SiO2/Si(111) (model 2), Si dangling bond (backed by three Si, a centre of the Pb family) near the interface, d_int = 1.6 Å (in Si, from interface #1); HSE06 hybrid DFT (remark: one site in one model; shallow levels aren't counted); stable charge state q for EF = EV (Si) 1 e; defect charge state with the Fermi level at the Si conduction band edge -1 e
gaseous TiO(OH), name: hydroxooxotitanium; CCSD(T)//ωB97X-D3(BJ) (remark: not checked against measurements); vertical ionization energy 7.46 eV; adiabatic IE 6.92 eV; EA_vert 1.05 eV
the gas-phase reaction AlH2(CH2CHCH2) → AlH2 + CH2CHCH2; CCSD(T)//PBE0-D3(BJ) (remark: not checked against measurements; the program warned about an electronic state); 298 K enthalpy of reaction 289.7 kJ mol⁻¹
clean C54-TiSi2(001) surface, reaction Hf(NMe2)4 → C8H23HfN4* + H* (by C-H scission; Hf(NMe2)4 = tetrakis(dimethylamido)hafnium) at a full inhibitor layer of butanethiol (bound by BuSH → C4H9S* + H*; 5.1 per nm²), lateral cell area: 1.57 nm²; optB88-vdW//r2SCAN+rVV10 (remark: not checked against measurements; a product has no bond to the surface, and might desorb; the slab has a lower form); reaction energy from the separated reactants to the adsorbed products 1.16 eV
gas-phase dissociative ionization e⁻ + AlEtCl → AlCl + C2H5⁺ + 2 e⁻; r2SCAN-D4//ωB97X-D3(BJ) (remark: not checked against measurements); thermodynamic energy threshold E_thr at 0 K 9.63 eV
amorphous ZrO2 between TiN(001) electrodes with 5.2 more O per nm², O atom (bonded to 3 Zr at 2.08 to 2.22 Å; 4.0 Å into the amorphous ZrO2 from the electrode's outer plane) in a stack; r2SCAN ΔSCF (remark: atoms' shifts narrowly missed their lab check; one small model of the interface; the oxide's binding energies are probably too high); binding energy of the oxygen 1s core level from the Fermi energy, calibrated using one experimental line 529.71 eV
product complex for the gas-phase ligand-exchange reaction HfCl4 + AlI3 → HfCl3I + AlClI2, singlet spin state; ωB97X-D3(BJ); r_Hf–Cl (bond cleaved in the reaction) 2.69 angstrom; Hf-Cl Mayer bond order (bond broken by the reaction) 0.42; r_Al–I (bond cleaved in the reaction) 4.87 angstrom; Al-I Mayer bond order (bond broken by the reaction) 0.00; r_Hf–I (bond formed during the reaction) 2.66 angstrom; MBO(Hf–I) for the bond formed during the reaction 1.25
amorphous Al2O3 film on amorphous In3GaZn2O8, mean line of the regular Ga atoms inside the amorphous In3GaZn2O8 in a stack; PBEsol on HSE06 geometries (remark: one small model of the interface); RMS deviation of per-atom initial-state Ga 2p shifts from their mean 0.24 eV
asymmetric 88° grain boundary (0 -1 1)/(2 3 -1) in δ-Ni2Si; PBEsol + Landauer transport (remark: the same calculation in r2SCAN missed its lab check on pure metals' clean boundaries); resistance-area product 1.68 fΩ m²; average probability that an electron coming from the (0 -1 1) grain is reflected 51.3 %; average probability that an electron coming from the (2 3 -1) grain is reflected 53.3 %; specific Landauer conductance (per unit area) 0.3121 ×10¹⁵ S/m²
p(2×2) asymmetric-dimer reconstruction of clean Si(100), surface Si atom (bonded to 3 Si, and to O of the adsorbate; 0.4 Å below the adsorbate-free surface's top heavy atom) beside reacted CF3COOH (split into C2F3O2 (on Si) and H (on Si)), coverage 0.85 × 10¹⁴ cm⁻²; r2SCAN+rVV10 (remark: other products may be lower); smallest bond length d(Si–Si) 2.32 angstrom; longest Si–Si bond 2.42 angstrom; Si(surface)-O(adsorbate) bond distance 1.73 angstrom
H2Ta in Fm-3m, no. 225; RPBE//rev-vdW-DF2 (remark: not checked against measurements); heat of formation 0.00 eV/atom
AsGa, C replacing Ga, charge state -1; DFT (PBEsol) (remark: from a small supercell, whose images affect the defect strongly); d(C–As) for the 4 closest As atoms 2.14 angstrom
non-crystalline InGaZnO4, Ga atom (bonded to 4 O at 1.79 to 1.89 Å), undefected host, quenched structure no. 1; r2SCAN meta-GGA (remark: such values missed their lab check; a learned potential made the glass); C_Q(⁷¹Ga) 16.4 MHz; EFG asymmetry parameter η 0.63
the gas-phase reaction NbF4(NHMe) → NbF4 + NHMe; a collision-limit estimate on ωB97M(2)//PBE0-D3(BJ) (remark: not checked against measurements); log10 of an upper bound on the high-pressure rate constant in s⁻¹ at 200 °C -17.3; log10 of an upper bound on the high-pressure rate constant in s⁻¹ at 300 °C -10.9; log10 of an upper bound on the high-pressure rate constant in s⁻¹ at 400 °C -6.5
amorphous SiO2 with 4.1 OH per 100 Å² of surface, inhibitor layer of butylamine (bound by BuNH2 + OH* → C4H10N* + H2O), in-plane cell area 1.45 nm², areal density of 0.7 molecules/nm²; r2SCAN+rVV10 (remark: one patch of a glass that a learned potential made; the slab has a lower form; this layer may not form); highest occupied level of the slab relative to vacuum -6.42 eV; energy of the slab's lowest empty electronic level with the vacuum level at zero -1.83 eV
a Ge dangling bond (backed by three Si) near the interface of SiO2 on relaxed Si0.75Ge0.25(001), 0.6 Å into the Si0.75Ge0.25 from interface 2; HISS (remark: one site in one model; the same calculation in HSE06 failed its lab check on Si and SiC); effective U for charge state 0 0.84 eV
clean Ru(0001), reaction Mo(PhEt)2 → C16H19Mo* + H* (by C-H scission; Mo(PhEt)2 = bis(ethylbenzene)molybdenum), in-plane cell area 1.01 nm², pressure of the gas 10 Pa; transition-state theory on optB88-vdW//r2SCAN+rVV10 (remark: r2SCAN+rVV10 missed its lab check on sticking probabilities; a structure isn't fully relaxed; crowded by its periodic images); base-10 logarithm of the reactive sticking coefficient, 250 °C 0.0
clean InN(10-10), reaction NH3(g) → NH2* + H* (dissociative adsorption; NH2 goes to the In atom and H to the N atom) at two bonded surface atoms (bare In and bare N), 1.61 nm² cell; transition-state theory on r2SCAN+rVV10 (remark: this method missed its lab check on barriers); log10[k(400 °C)/s⁻¹], starting from the adsorbed state 8.2; log10[k(550 °C)/s⁻¹], starting from the adsorbed state 9.1; log10[k(700 °C)/s⁻¹], starting from the adsorbed state 9.8
rock salt Al0.75Sc0.25N with Gd on 12.5% of the cation sites, stress-free, one quasi-random Al30Sc12Gd6N48 cell; r2SCAN+rVV10 (remark: this method missed its lab check); energy relative to the wurtzite phase 212.0 meV per formula unit
Langmuir–Hinshelwood step EtCp_ad + O_ad → cyclo[C(CHCH3)CHCHCHCH]_ad + OH_ad on Ir(211); r2SCAN+rVV10//rev-vdW-DF2 (remark: not checked against measurements); reaction energy E_rxn, non-interacting separate adsorbates -0.37 eV
B-doped wurtzite Al0.67Sc0.33N with B on 8.33% of cation sites, (0001) growth plane, +2% biaxial strain, disorder represented by a single quasi-random Al28Sc16B4N48 supercell; r2SCAN+rVV10; mean Bader net atomic charge on aluminum 2.49 e; mean Bader net atomic charge on scandium 1.90 e; mean Bader net atomic charge on boron 2.24 e; mean Bader net atomic charge on nitrogen -2.27 e
an extra Mg atom in porous organosilicate glass (SiCOH) with two methyl groups to three Si, charge +2, mean over cells' lowest sites; r2SCAN meta-GGA (remark: this method missed its lab check; the glass is a bond-switching model); dNN of Mg 2.04 angstrom
diffusion of the Cu self-interstitial along the coincidence interface of Al-terminated θ-CuAl2(001) with O-terminated α-quartz SiO2(0001), 3:5 heterointerface supercell, azimuthal angle 15°, misfit strain of 3.5% and -0.4% accommodated in SiO2; DFT (PBEsol) (remark: the same calculation in r2SCAN missed its lab check; an idealized interface); segregation energy relative to the same defect in bulk CuAl2 (negative = favourable) -0.95 eV
the gas-phase dissociative ionization e⁻ + ZrCpMe → ZrMe + Cp⁺ + 2 e⁻; ωB97M-V//ωB97X-D3(BJ) (remark: not checked against measurements; a ground state's spin is unsure); thermodynamic energy threshold E_thr at 0 K 12.81 eV
clean Cu(111), RuO4 adsorbed on a full inhibitor layer of methanesulfonic acid (bound by MeSO3H → CH3SO3* + ½ H2; 5.4 per nm²), lateral cell area: 1.48 nm²; optB88-vdW//r2SCAN+rVV10 (remark: not checked against measurements; the adsorbed precursor has a lower state, perhaps behind a barrier; the adsorbed precursor is ionized, so this holds only at about one per cell; the inhibitors move aside, over an unknown barrier; the reference layer relaxed to a lower form); molecular ΔE_ads (negative for binding) -0.72 eV
a-InGaZnO (In:Ga:Zn = 1:2:1), Ga atom (neighbours O at 1.82, 1.84, 1.86 and 1.89 Å; nearest metal Ga at 3.07 Å; 4.44 Å from the defect) at an O vacancy (charge +1; the missing O was bonded to 1 In and 2 Ga; nearest metals Ga at 1.7 Å, In at 1.8 Å, Ga at 2.8 Å, Zn at 3.3 Å and Ga at 3.4 Å); LAK on r2SCAN geometries (remark: not checked against measurements; a learned potential made the glass; the isotropic part lacks core polarization; this form is never the stable one in HSE06); ⁶⁹Ga isotropic HFC constant 37.5 MHz; principal hyperfine parameter Aii(⁶⁹Ga), smallest by absolute value 35.5 MHz; ⁶⁹Ga hyperfine coupling Ayy (intermediate-magnitude principal value) 35.9 MHz; ⁶⁹Ga hyperfine principal value (largest in magnitude) 41.0 MHz
vacuum-separated ZrO2 (111) slab containing 5 cation planes and constructed from the non-centrosymmetric orthorhombic structure (space group Pca2_1), polar axis along c, 1×2 supercell, 1 O²⁻ transferred from the negative to the positive surface per 92 Å²; r2SCAN+rVV10 (remark: not checked against measurements; the k-mesh can miss a band edge); ionization energy at the positive polar face 7.06 eV; ionization potential of the negatively polarized surface 6.77 eV; depth of the conduction band minimum below the vacuum level of the positive polar face 3.11 eV; EA (negative polar face) 2.82 eV; calculated energy gap (counting any surface states) 3.95 eV
β-N4Si3 in P6_3/m, no. 176, defect pair of Ti replacing Si and a N vacancy defect, charge -2, spin 1/2, on the N site with 3 Si at a mean 1.74 Å, about Cs symmetry, nucleus: Ti with 3 N at 2.00 to 2.02 Å, part of the defect and with the most spin; PBEsol on HSE06 geometries (remark: not checked against measurements); ⁴⁷Ti quadrupolar coupling constant 47.3 MHz
rhodium–lanthanum neutral-atom pair in isolation, lowest state identified, atoms colliding head-on, vs. initial relative kinetic energy; scalar-relativistic MP2 (remark: not checked against measurements); closest-approach distance at 30 eV 1.397 angstrom; closest-approach distance at 100 eV 1.183 angstrom; closest-approach distance at 300 eV 0.967 angstrom
Ca3Ga4Ni4 in I-43m, no. 217, after r2SCAN structural relaxation; r2SCAN + spin-orbit coupling + Boltzmann transport with a constant mean free path (remark: not checked against measurements); [ρ(B) − ρ(0)]/ρ(0) (orbital, B ⊥ J, mean of three axes, Bλ = 100 T nm) 2.7 %; [ρ(B) − ρ(0)]/ρ(0) (orbital, B ⊥ J, mean of three axes, Bλ = 1000 T nm) 85 %; orbital Δρ/ρ (B ∥ I, three-axis average, Bℓ = 100 T nm) 1.3 %; orbital Δρ/ρ (B ∥ I, three-axis average, Bℓ = 1000 T nm) 21 %
clean Mo(110), tricarbonyl(cycloheptatriene)molybdenum adsorbed on a full inhibitor layer of (dimethylamino)trimethylsilane (bound by SiMe3(NMe2) → SiC5H14N* + ½ H2; 2.0 per nm²), less one molecule per cell,, lateral cell area: 1.54 nm²; r2SCAN+rVV10 (remark: not checked against measurements; the adsorbed molecule has taken so much charge that it has all but reacted); molecular ΔE_ads (negative for binding) -5.81 eV
gaseous SnBr⁺, singlet, cation of: tin monobromide; ωB97X-D3(BJ); zero-point vibrational energy 0.020 eV; vibrational wavenumber in the harmonic approximation 319 cm-1